Computed values

compound & space group & system & functional & result \\
\hline
NbVO$_{5}$ & Pnma, #62 & wavelength: 350 & HSE06 with independent particles & ε$_{∞}$ (HSE06-IPA) 4.18; Abbe number from the HSE06 band structure 15.0 \\
SrZn$_{2}$As$_{2}$ & P-3m1, #164 & wavelength: 589 & HSE06 with independent particles & ε$_{∞}$ (HSE06-IPA) 9.57 \\
CdIn$_{4}$As$_{4}$Se & R3m, #160 & wavelength: 1550 & HSE06 with independent particles & ε$_{∞}$ (HSE06-IPA) 9.18 \\
ilmenite-type CuVO3 & R-3 & wavelength: 589 & HSE06 with independent particles & ε$_{∞}$ (HSE06-IPA) 11.02 \\
Al16C8TeS7 & I-4 & wavelength: 500 & HSE06 with independent particles & ε$_{∞}$ (HSE06-IPA) 5.90 \\